{"formula": "CoFeP2O7", "sg": "#1", "xc": "r2SCAN+U", "elastic constant (C24) [GPa]": 5.6, "elastic constant (C25) [GPa]": 4.5, "elastic constant (C26) [GPa]": 24.4, "elastic constant (C34) [GPa]": 12.3, "elastic constant (C35) [GPa]": 33.8, "elastic constant (C36) [GPa]": 12.9}